Calculated properties

## Au2HPS4 (P1), on the lattice of Ag2HPS4
r2SCAN meta-GGA results
remark: without LO-TO splitting
highest zone-center phonon frequency: 2429 cm⁻¹